Computed values

When silicon (Si) in Fd-3m ([111] compression with full transverse and shear relaxation) is calculated with r²SCAN, the ε_trans (⊥ load, ⊥ [1-10]) at ε_axial = −0.8% is 0.1 %, the ε_trans (⊥ load, ⊥ [1-10]) at ε_axial = −2% is 0.4 %, the ε_trans (⊥ load, ⊥ [1-10]) at ε_axial = −4% is 0.7 %, the ε_trans (⊥ load, ⊥ [1-10]) at ε_axial = −6% is 1.2 %, the ε_trans (⊥ load, ⊥ [1-10]) at ε_axial = −8% is 1.6 % and the ε_trans (⊥ load, ⊥ [1-10]) at ε_axial = −10% is 2.0 %.

When copper (Cu) in Fm-3m ([111] compression with full transverse and shear relaxation) is calculated with r²SCAN, the transverse strain ε_[1-10] under an applied compressive strain of 12% is 5.5 %.

We ran r²SCAN on rhodium metal (Rh) in Fm-3m (constant hydrostatic P = 4 GPa, tension ∥ [100], other σ_ij relaxed, σ and ε referenced to the state under P alone) (remark: run without spin, though a magnetic state lies lower at the highest stress; past the first instability in r2SCAN) and found that its transverse strain perpendicular to the loading direction and to [010] at 27.5% tensile strain is -6.0 %, its transverse strain perpendicular to the loading direction and to [010] at 30% tensile strain is -6.4 %, its transverse strain perpendicular to the loading direction and to [010] at 32.5% tensile strain is -6.7 %, its transverse strain perpendicular to the loading direction and to [010] at 35% tensile strain is -7.0 % and its transverse strain perpendicular to the loading direction and to [010] at 37.5% tensile strain is -7.2 %.

When nickel monoaluminide (NiAl) in Pm-3m (under [100] uniaxial tensile stress) is calculated with r²SCAN (remark: past the first instability in r2SCAN), the transverse strain along [010] at 55% tensile strain is -11.4 %, the transverse strain along [010] at 57.5% tensile strain is -11.5 %, the transverse strain along [010] at 60% tensile strain is -11.5 %, the transverse strain along [010] at 62.5% tensile strain is -11.6 %, the transverse strain along [010] at 65% tensile strain is -11.7 % and the transverse strain along [010] at 67.5% tensile strain is -11.8 %.

When an ordered substitutional alloy with B occupying 1/8 of the Ga sites in gallium(III) arsenide (GaAs) in F-43m (F-43m Ga7BAs8 cell, zero net charge, [111] tensile loading, transverse and shear stresses relaxed) is calculated with r²SCAN, the transverse strain perpendicular to the loading direction and to [1-10] at 1% tensile strain is -0.2 %, the transverse strain perpendicular to the loading direction and to [1-10] at 2.5% tensile strain is -0.4 %, the transverse strain perpendicular to the loading direction and to [1-10] at 5% tensile strain is -0.8 %, the transverse strain perpendicular to the loading direction and to [1-10] at 7.5% tensile strain is -1.0 %, the transverse strain perpendicular to the loading direction and to [1-10] at 8.8% tensile strain is -1.1 % and the transverse strain perpendicular to the loading direction and to [1-10] at 10% tensile strain is -1.2 %.

We ran r²SCAN on hafnia (HfO2) in P2_1/c (monoclinic baddeleyite, a < b < c, β = 100°, under uniaxial compressive stress along [001]) (remark: past the first instability in r2SCAN) and found that its transverse strain ε_[010] under an applied compressive strain of 20% is 4.2 %, its transverse strain ε_[010] under an applied compressive strain of 22% is 4.7 %, its transverse strain ε_[010] under an applied compressive strain of 24% is 5.4 %, its transverse strain ε_[010] under an applied compressive strain of 25% is 6.1 % and its transverse strain ε_[010] under an applied compressive strain of 25.5% is 6.6 %.

When an ordered substitutional alloy with Mn occupying 1/8 of the Al sites in aluminum nitride (AlN) in P6_3mc (wurtzite, charge-neutral Al7MnN8 supercell, space group P3m1, uniaxial tension along [0001], other stress components relaxed) is calculated with r²SCAN, the transverse strain perpendicular to the loading direction and to [2-1-10] at 1% tensile strain is -0.2 %, the transverse strain perpendicular to the loading direction and to [2-1-10] at 2.5% tensile strain is -0.6 %, the transverse strain perpendicular to the loading direction and to [2-1-10] at 5% tensile strain is -1.2 %, the transverse strain perpendicular to the loading direction and to [2-1-10] at 7.5% tensile strain is -1.6 %, the transverse strain perpendicular to the loading direction and to [2-1-10] at 10% tensile strain is -1.8 % and the transverse strain perpendicular to the loading direction and to [2-1-10] at 12.5% tensile strain is -2.0 %.

When W in Im-3m (under a constant hydrostatic pressure of 4 GPa, in tension along [111], other stresses relaxed, stress and strain counted from the hydrostatic state) is calculated with r²SCAN, the transverse strain perpendicular to the loading direction and to [1-10] at 1% tensile strain is -0.3 %, the transverse strain perpendicular to the loading direction and to [1-10] at 2.5% tensile strain is -0.7 %, the transverse strain perpendicular to the loading direction and to [1-10] at 5% tensile strain is -1.5 %, the transverse strain perpendicular to the loading direction and to [1-10] at 7.5% tensile strain is -2.1 %, the transverse strain perpendicular to the loading direction and to [1-10] at 10% tensile strain is -2.8 % and the transverse strain perpendicular to the loading direction and to [1-10] at 12.5% tensile strain is -3.4 %.

We ran r²SCAN on cobalt disilicide (CoSi2) in Fm-3m (CaF2-type, [110] compression, all other stresses relaxed to zero) (remark: past the first instability in r2SCAN) and found that its ε_trans (⊥ load, ⊥ [001]) at ε_axial = −14% is 3.3 %, its ε_trans (⊥ load, ⊥ [001]) at ε_axial = −16% is 4.0 %, its ε_trans (⊥ load, ⊥ [001]) at ε_axial = −18% is 4.9 %, its ε_trans (⊥ load, ⊥ [001]) at ε_axial = −20% is 5.7 %, its ε_trans (⊥ load, ⊥ [001]) at ε_axial = −21% is 6.5 % and its ε_trans (⊥ load, ⊥ [001]) at ε_axial = −22% is 7.6 %.

We ran r²SCAN on Mo in Im-3m (in compression along [100], other stresses relaxed) and found that its ε_trans (⊥ load, ⊥ [010]) at ε_axial = −0.8% is 0.2 %, its ε_trans (⊥ load, ⊥ [010]) at ε_axial = −2% is 0.5 %, its ε_trans (⊥ load, ⊥ [010]) at ε_axial = −4% is 1.1 %, its ε_trans (⊥ load, ⊥ [010]) at ε_axial = −6% is 1.6 %, its ε_trans (⊥ load, ⊥ [010]) at ε_axial = −8% is 2.3 % and its ε_trans (⊥ load, ⊥ [010]) at ε_axial = −10% is 3.4 %.

We ran r²SCAN on BaTiO3 in P4mm (tetragonal perovskite structure, in tension along [001], other stresses relaxed) (remark: in r2SCAN the structure is unstable, or nearly so, even before it's strained; the structure may change to another form before the highest stress) and found that its transverse strain along [100] at 12.5% tensile strain is -2.4 %, its transverse strain along [100] at 15% tensile strain is -2.8 %, its transverse strain along [100] at 17.5% tensile strain is -3.3 %, its transverse strain along [100] at 20% tensile strain is -3.7 %, its transverse strain along [100] at 22.5% tensile strain is -4.2 % and its transverse strain along [100] at 25% tensile strain is -4.6 %.

We ran r2SCAN+rVV10 on boron nitride (BN) in P6_3/mmc (layered hexagonal structure, in tension along [0001], other stresses relaxed) and found that its transverse strain along [2-1-10] at 15% tensile strain is 0.0 %, its transverse strain along [2-1-10] at 17.5% tensile strain is 0.0 % and its transverse strain along [2-1-10] at 20% tensile strain is 0.0 %.

When TaN in P-6m2 (WC-type structure, under a constant hydrostatic tension of 2 GPa, in tension along [0001], other stresses relaxed, stress and strain counted from the hydrostatic state) is calculated with r²SCAN, the transverse strain perpendicular to the loading direction and to [2-1-10] at 15% tensile strain is -1.5 %.

We ran r²SCAN on carbon (C) in Fd-3m (under [221] uniaxial tensile stress) and found that its transverse strain perpendicular to the loading direction and to [1-10] at 1% tensile strain is -0.1 %, its transverse strain perpendicular to the loading direction and to [1-10] at 2.5% tensile strain is -0.2 %, its transverse strain perpendicular to the loading direction and to [1-10] at 5% tensile strain is -0.3 %, its transverse strain perpendicular to the loading direction and to [1-10] at 7.5% tensile strain is -0.5 %, its transverse strain perpendicular to the loading direction and to [1-10] at 10% tensile strain is -0.6 % and its transverse strain perpendicular to the loading direction and to [1-10] at 12.5% tensile strain is -0.7 %.

When indium(III) phosphide (InP) in F-43m (under [100] uniaxial tensile stress) is calculated with r²SCAN, the transverse strain perpendicular to the loading direction and to [010] at 1% tensile strain is -0.4 %, the transverse strain perpendicular to the loading direction and to [010] at 2.5% tensile strain is -0.9 %, the transverse strain perpendicular to the loading direction and to [010] at 5% tensile strain is -1.7 %, the transverse strain perpendicular to the loading direction and to [010] at 7.5% tensile strain is -2.4 %, the transverse strain perpendicular to the loading direction and to [010] at 10% tensile strain is -3.1 % and the transverse strain perpendicular to the loading direction and to [010] at 12.5% tensile strain is -3.7 %.

When titanium mononitride (TiN) in Fm-3m ([110] compression with full transverse and shear relaxation) is calculated with r²SCAN (remark: past the first instability in r2SCAN), the ε_trans (⊥ load, ⊥ [001]) at ε_axial = −20% is 11.7 %, the ε_trans (⊥ load, ⊥ [001]) at ε_axial = −22% is 13.4 %, the ε_trans (⊥ load, ⊥ [001]) at ε_axial = −23% is 14.4 %, the ε_trans (⊥ load, ⊥ [001]) at ε_axial = −23.5% is 14.9 %, the ε_trans (⊥ load, ⊥ [001]) at ε_axial = −24% is 15.7 % and the ε_trans (⊥ load, ⊥ [001]) at ε_axial = −25.1% is 16.5 %.

When tungsten disilicide (WSi2) in I4/mmm (C11b phase, under uniaxial compressive stress along [001]) is calculated with r²SCAN, the transverse strain ε_[100] under an applied compressive strain of 0.8% is 0.1 %, the transverse strain ε_[100] under an applied compressive strain of 2% is 0.3 %, the transverse strain ε_[100] under an applied compressive strain of 4% is 0.7 %, the transverse strain ε_[100] under an applied compressive strain of 6% is 1.1 %, the transverse strain ε_[100] under an applied compressive strain of 8% is 1.5 % and the transverse strain ε_[100] under an applied compressive strain of 10% is 2.0 %.

When silicon nitride (Si3N4) in P6_3/m (β-Si3N4 structure, uniaxial compression along [0001], all other stress components relaxed) is calculated with r²SCAN, the ε_trans (⊥ load, ⊥ [2-1-10]) at ε_axial = −0.8% is 0.1 %, the ε_trans (⊥ load, ⊥ [2-1-10]) at ε_axial = −2% is 0.4 %, the ε_trans (⊥ load, ⊥ [2-1-10]) at ε_axial = −4% is 0.7 %, the ε_trans (⊥ load, ⊥ [2-1-10]) at ε_axial = −6% is 1.0 %, the ε_trans (⊥ load, ⊥ [2-1-10]) at ε_axial = −8% is 1.4 % and the ε_trans (⊥ load, ⊥ [2-1-10]) at ε_axial = −10% is 1.7 %.

When silicon carbide (SiC) in F-43m (under [110] uniaxial tensile stress) is calculated with r²SCAN, the transverse strain along [001] at 1% tensile strain is -0.4 %, the transverse strain along [001] at 2.5% tensile strain is -0.9 %, the transverse strain along [001] at 5% tensile strain is -1.8 %, the transverse strain along [001] at 7.5% tensile strain is -2.7 %, the transverse strain along [001] at 10% tensile strain is -3.6 % and the transverse strain along [001] at 12.5% tensile strain is -4.5 %.

When gallium(III) nitride (GaN) in P6_3mc (B4 phase, fixed isotropic pressure 8 GPa, tensile axis [0001], all other stresses relaxed, hydrostatic state as the reference for stress and strain) is calculated with r²SCAN, the transverse strain perpendicular to the loading direction and to [2-1-10] at 15% tensile strain is -1.8 %, the transverse strain perpendicular to the loading direction and to [2-1-10] at 15.8% tensile strain is -1.7 %, the transverse strain perpendicular to the loading direction and to [2-1-10] at 17.5% tensile strain is -1.7 % and the transverse strain perpendicular to the loading direction and to [2-1-10] at 20% tensile strain is -1.3 %.

We ran r²SCAN on magnesia (MgO) in Fm-3m (under [111] uniaxial tensile stress) and found that its transverse strain perpendicular to the loading direction and to [1-10] at 1% tensile strain is -0.1 %, its transverse strain perpendicular to the loading direction and to [1-10] at 2.5% tensile strain is -0.3 %, its transverse strain perpendicular to the loading direction and to [1-10] at 5% tensile strain is -0.5 %, its transverse strain perpendicular to the loading direction and to [1-10] at 7.5% tensile strain is -0.7 %, its transverse strain perpendicular to the loading direction and to [1-10] at 10% tensile strain is -0.8 % and its transverse strain perpendicular to the loading direction and to [1-10] at 12.5% tensile strain is -0.8 %.

When molybdenum disilicide (MoSi2) in I4/mmm (C11b phase, under uniaxial compressive stress along [110]) is calculated with r²SCAN, the ε_trans (⊥ load, ⊥ [001]) at ε_axial = −0.8% is 0.1 %, the ε_trans (⊥ load, ⊥ [001]) at ε_axial = −2% is 0.2 %, the ε_trans (⊥ load, ⊥ [001]) at ε_axial = −4% is 0.4 %, the ε_trans (⊥ load, ⊥ [001]) at ε_axial = −6% is 0.7 %, the ε_trans (⊥ load, ⊥ [001]) at ε_axial = −8% is 0.9 % and the ε_trans (⊥ load, ⊥ [001]) at ε_axial = −10% is 1.2 %.

When germanium (Ge) in Fd-3m ([110] compression with full transverse and shear relaxation) is calculated with r²SCAN, the ε_trans (⊥ load, ⊥ [001]) at ε_axial = −12% is 1.2 %, the ε_trans (⊥ load, ⊥ [001]) at ε_axial = −14% is 2.2 %, the ε_trans (⊥ load, ⊥ [001]) at ε_axial = −15% is 3.0 %, the ε_trans (⊥ load, ⊥ [001]) at ε_axial = −15.5% is 3.5 % and the ε_trans (⊥ load, ⊥ [001]) at ε_axial = −16% is 5.4 %.

When ruthenium aluminide (RuAl) in Pm-3m (under [111] uniaxial tensile stress) is calculated with r²SCAN (remark: run without spin, though a magnetic state lies lower at the highest stress; past the first instability in r2SCAN), the transverse strain along [1-10] at 30% tensile strain is -7.2 %.

When iridium (Ir) in Fm-3m ([110] compression with full transverse and shear relaxation) is calculated with r²SCAN (remark: past the first instability in r2SCAN), the transverse strain ε_[001] under an applied compressive strain of 19% is 19.9 %, the transverse strain ε_[001] under an applied compressive strain of 20% is 22.1 % and the transverse strain ε_[001] under an applied compressive strain of 22% is 26.1 %.

When aluminum (Al) in Fm-3m (under [111] uniaxial tensile stress) is calculated with r²SCAN, the transverse strain along [1-10] at 15% tensile strain is -2.5 %.

We ran r²SCAN on cerium dioxide (CeO2) in Fm-3m (fluorite structure, uniaxial tension along [111], all other stress components relaxed) and found that its transverse strain perpendicular to the loading direction and to [1-10] at 15% tensile strain is -3.8 %, its transverse strain perpendicular to the loading direction and to [1-10] at 17.5% tensile strain is -4.1 % and its transverse strain perpendicular to the loading direction and to [1-10] at 20% tensile strain is -4.4 %.

When titanium disilicide (TiSi2) in Fddd (C54 structure, axes b < a < c, in compression along [010], other stresses relaxed) is calculated with r²SCAN (remark: past the first instability in r2SCAN), the ε_trans (⊥ load, ⊥ [100]) at ε_axial = −14% is 3.7 %, the ε_trans (⊥ load, ⊥ [100]) at ε_axial = −14.6% is 4.2 %, the ε_trans (⊥ load, ⊥ [100]) at ε_axial = −15.3% is 4.6 %, the ε_trans (⊥ load, ⊥ [100]) at ε_axial = −15.6% is 4.9 % and the ε_trans (⊥ load, ⊥ [100]) at ε_axial = −16% is 5.4 %.

We ran r²SCAN on molybdenum phosphide (MoP) in P-6m2 (WC-type, uniaxial tension along [2-1-10], other stress components relaxed) and found that its transverse strain perpendicular to the loading direction and to [0001] at 15% tensile strain is -4.4 %, its transverse strain perpendicular to the loading direction and to [0001] at 17.5% tensile strain is -5.5 %, its transverse strain perpendicular to the loading direction and to [0001] at 20% tensile strain is -6.7 %, its transverse strain perpendicular to the loading direction and to [0001] at 22.5% tensile strain is -8.0 % and its transverse strain perpendicular to the loading direction and to [0001] at 25% tensile strain is -11.1 %.

We ran r²SCAN on tantalum metal (Ta) in Im-3m (under [221] uniaxial tensile stress) and found that its transverse strain perpendicular to the loading direction and to [1-10] at 1% tensile strain is -0.4 %, its transverse strain perpendicular to the loading direction and to [1-10] at 2.5% tensile strain is -1.0 %, its transverse strain perpendicular to the loading direction and to [1-10] at 5% tensile strain is -2.0 %, its transverse strain perpendicular to the loading direction and to [1-10] at 7.5% tensile strain is -3.2 %, its transverse strain perpendicular to the loading direction and to [1-10] at 10% tensile strain is -5.2 % and its transverse strain perpendicular to the loading direction and to [1-10] at 12.5% tensile strain is -5.8 %.

We ran r²SCAN on silicon dioxide (SiO2) in P3_121 (α-quartz phase, tensile loading in the [0001] direction, remaining stresses relaxed to zero) (remark: past the peak, where the crystal may have given way; past the first instability in r2SCAN) and found that its transverse strain along [2-1-10] at 48.8% tensile strain is -11.1 %.

When NiSi in Pnma (MnP-type structure, axes b < a < c, in tension along [100], other stresses relaxed) is calculated with r²SCAN, the transverse strain along [010] at 1% tensile strain is -0.9 %, the transverse strain along [010] at 2.5% tensile strain is -2.3 %, the transverse strain along [010] at 3.1% tensile strain is -2.7 %, the transverse strain along [010] at 3.8% tensile strain is -3.3 % and the transverse strain along [010] at 4.1% tensile strain is -3.7 %.